Calculated properties

Crystal, Space group, System, Theory, Result
cubic barium stannate, -, -, r2SCAN meta-GGA, electron Frohlich coupling 1.21; electron polaron binding 72 meV; electron polaron mass 0.24 m_e; hole Frohlich coupling 3.55; hole polaron binding 218 meV; hole polaron mass 4.3 m_e
Mg4TiN4, "P-1, no. 2", -, r2SCAN meta-GGA, rms displacement along one axis at 298 K (Mg) 0.073 Å; rms displacement along one axis at 298 K (Ti) 0.056 Å; rms displacement along one axis at 298 K (N) 0.072 Å
LuAlO3 (LuAP), "Pnma, no. 62", for T = 600 K, r2SCAN meta-GGA, frequency below which heat is carried (50%) 73 cm-1; frequency below which heat is carried (90%) 380 cm-1
SrAl2Te2Se2, Cccm, -, r2SCAN+rVV10, vibrational free energy (50 K) 30 meV/atom; vibrational free energy (100 K) 24 meV/atom; vibrational free energy (200 K) 0.0 meV/atom; vibrational free energy (298 K) -34 meV/atom; vibrational free energy (600 K) -181 meV/atom; vibrational free energy (1000 K) -435 meV/atom